Computed values

| formula | symmetry | case | functional | surface energy [J/m²] |
|---|---|---|---|---|
| hcp Hf | P6_3/mmc | (11-23) surface plane | r2SCAN | 2.2 |
| triclinic Mg16Sn8Ge8AsP31 | P1 | (1-10) surface plane | r2SCAN | 0.8 |